{"formula": "silicon-rich hydrogenated amorphous silicon nitride (SiN:H) with 13% H (modelled as Si52N56H16)", "case": "reaction Si-H + H2 → Si-H + H2 of one molecule with one Si-H bond, at one 1.49 Å bond picked for a low transition state, with the attacked Si bonded to 1 H, 2 N and 1 Si, and the leaving H to 1 Si, with the molecule beside it, before it reacts", "xc": "r2SCAN+rVV10", "remark": "the glass is a bond-switching model", "r(Si_attacked–H_leaving) [angstrom]": 1.49, "d(Si–H) between the attacked atom and the attacking atom from the molecule [angstrom]": 3.31, "distance between the attacking H of the molecule and the transferred H [angstrom]": 0.75, "separation between the leaving and transferred hydrogen atoms [angstrom]": 2.82}